Task: estimate the HSE06 (partly with r²SCAN force constants) + T-matrix and Boltzmann transport result for Si on Te's site in ZnTe (F-43m) (charge -2, no free-carrier scattering, 1e20 defects/cm³) (remark: the same calculation in r2SCAN missed its lab check on dopants that give free carriers; the change in the bonds probably reaches beyond the atoms calculated).
Answer: average mass-only phonon-defect scattering rate at 0.5 THz 0.052 ns⁻¹, average mass-only phonon-defect scattering rate at 1 THz 0.94 ns⁻¹, average mass-only phonon-defect scattering rate at 1.5 THz 7.2 ns⁻¹ and average mass-only phonon-defect scattering rate at 2 THz 27 ns⁻¹

Q: What does PBEsol (partly with r²SCAN force constants) + T-matrix and Boltzmann transport give for a La substitutional (La$_\text{C}$) in diamond (C) (charge state q = 0, spin S = 1/2, defect density 1×10²⁰ cm⁻³) (remark: the same calculation in r2SCAN missed its lab check; leaves out scattering by the defect's spin or reorientation; rough, as its electronic state depends on the k-points; the force constants are rough; sensitive to a small gap between the defect's levels)?
A: The average mass-only phonon-defect scattering rate at 4 THz is 11 ns⁻¹, the average mass-only phonon-defect scattering rate at 6 THz is 360 ns⁻¹, the average mass-only phonon-defect scattering rate at 8 THz is 510 ns⁻¹, the average mass-only phonon-defect scattering rate at 12 THz is 85 ns⁻¹, the average mass-only phonon-defect scattering rate at 16 THz is 57 ns⁻¹ and the average mass-only phonon-defect scattering rate at 24 THz is 80 ns⁻¹.

Task: estimate the HSE06 (partly with r²SCAN force constants) + T-matrix and Boltzmann transport result for Ca substituting for Zn (Ca$_\text{Zn}$) in ZnInGaO$_{4}$ (R3m) (ordered host, 1×10²⁰ defects per cm³ in charge state 0) (remark: the same calculation in r2SCAN missed its lab check; the real, disordered material conducts heat much less well).
Answer: average mass-only phonon-defect scattering rate at 1.5 THz 0.070 ns⁻¹